Computed values

Task: estimate the DFT-HSE06 result for cubic ordered Cd0.25Hg0.75O (No. 221).
Answer: average volume per atom 14 A^3/atom